Simulation summary

formula  symmetry  functional  C44 [GPa]  ħω_p (directional average) [eV]  ⟨ρλ⟩ (orientational average) [10⁻¹⁶ Ω m²]  Poisson's ratio (Voigt–Reuss–Hill average)  longitudinal sound velocity vl (polycrystalline) [km/s]  transverse wave speed cT in a polycrystalline solid [km/s]
SnIrHf  F-43m, No. 216  PBEsol  42.89  3.936  10.93  0.364  4.132  1.910